Al3Zr (I4/mmm), 0.2 at.% excess Zr, D023 structure
functional: PBEsol + dilute-defect thermodynamics
remark: the same calculation in r2SCAN missed its lab check on diffusion in compounds; may not be converged with the cell's size
effective activation energy for diffusion along c via the Zr antisite-vacancy pair at 300 °C (formation + migration): 3.34 eV